HfTa3SiB3O16 (P-4m2); HSE06; calculated density 7.74 g/cm^3; energy above the convex hull of competing phases 46 meV atom⁻¹
garnet Li3Lu3Te2O12; HSE06; computed band gap 5.24 eV
tetragonal Na8Li(CN2)3(N3)3 (211) (P4/mmm); r2SCAN; specific surface energy 0.45 J/m^2
monoclinic SnW2O8 (P2/c); Boltzmann equation in the hybrid HSE06; κC/(κP + κC) at 300 K (phonon BTE, HSE06) 3.59 %; κL anisotropy (max/min) at 300 K from the HSE06 phonon BTE 1.39; lowest principal lattice thermal conductivity (LTC) at 300 K from an HSE06 phonon BTE calculation 7.66 W m⁻¹ K⁻¹; mode-averaged relative phonon linewidth ⟨Γ/ω⟩ (HSE06 + BTE, 300 K) 1.40 %; orientation-averaged phonon thermal conductivity at 300 K calculated with the HSE06 hybrid functional 8.9 W m⁻¹ K⁻¹
cubic Ni6SiO8 (Fm-3m); r2SCAN; E_f -1.53 eV atom⁻¹
Ga2Se5 (C2); r2SCAN+rVV10; shear modulus 14 GPa; Young modulus 34 GPa
tetragonal LiYAlVN4 (I-4); r2SCAN; calculated density 4.08 g/cm^3; energy above the convex hull of competing phases 76 meV atom⁻¹; E_coh 5.47 eV atom⁻¹
Sc2TcH6 (Fm-3m); r2SCAN (remark: the magnetic order is undecided); magnetic moment 0.07 μ_B/atom